Computed values

ordered Ge₂.₅Si₀.₅C (112̄0) surface (P3m1, trigonal), 3.6 Å slab | GGA-PBEsol | ionization energy: 4.67 eV